Computed values

Crystal; System; Functional; Remark; Result
α-stannous oxide; O-site vacancy complexed with O-site N, q = +1, point group C1; DFT-r2SCAN; -; "mean N–Sn distance (defect N to 2 Sn neighbours) 2.151 Å; total spin magnetic moment 0 Bohr magnetons"
amorphous InGaZnO_x (In/Ga/Zn molar ratio 1/4/1); "O atom (bonded to 3 Ga and 1 Zn; 3.95 Å from the defect) at interstitial H (charge +1; as a hydroxyl; nearest metals Ga at 2.4 Å, Zn at 2.5 Å, In at 2.6 Å, In at 2.8 Å and Zn at 3.4 Å)"; DFT-r2SCAN; "not checked against measurements; a learned potential made the glass; without the cell's charged background, about 0.2 eV higher per unit of positive charge; with the core hole its sign may differ"; "initial-state O 1s core-level binding energy shift relative to the O average in the defect-free film 0.43 eV; initial-state oxygen 1s core-electron binding energy minus that of the same atom without the defect 0.07 eV"